At the DFT (r2SCAN) level, Ga$_{3}$Dy (space group R$\bar{3}$m, rhombohedral) shows a NN Ga–Ga separation of 2.62 Å and a shortest Dy–Ga distance of 2.96 Å. According to DFT (r2SCAN), GaRuNi$_{2}$Sc$_{4}$ (space group R$\bar{3}$m, rhombohedral) has a magnetic moment of 0.09 μB/atom.